{"compound": "SrCu2O3", "space_group": "Cmmm", "system": "at 15 GPa", "method": "DFT (PBEsol)", "remark": "doubtful", "minimum distance from Cu to its nearest neighbors [Å]": 1.855}